Computed values

r2SCAN run on Ti2CN (C2/m), +1.5% strain applied along the [100] axis finished: V/N = 10 A^3/atom